| Formula | Space group | Theory | Result |
|---|---|---|---|
| yttrium bismuth antimonide (Y8BiSb5) | I-4 | r2SCAN+rVV10 | product of resistivity and electron mean free path along the least favourable axis 58.0 ×10⁻¹⁶ Ω m²; spin polarisation of the current 35 % |
| barium germanide (Ba3Ge5) | Cmcm | r2SCAN meta-GGA | product of resistivity and electron mean free path along the least favourable axis 40.9 ×10⁻¹⁶ Ω m² |